[r²SCAN+rVV10] a shorted capacitor of polar (Pca21) Hf0.5Zr0.5O2 (001) between Ti-ended TiN(111) electrodes, 8 cation planes thick, ordered alloy, rock-salt TiN strained to fit the film, abrupt single-domain model, polarization counted from cubic fluorite, with Ta in place of the metal of the electrode's first plane at its top interface, polarized away from the top interface, at the interface that the polarization points away from (remark: not checked against measurements; the film became distorted at an interface): surface density of contacts between the film's Hf and the electrode's Ta = 13.9 per nm², minimum d(Hf–Ta) across the interface (film Hf, electrode Ta) = 3.00 Å, mean contact distance d(Hf_film–Ta_electrode) = 3.54 Å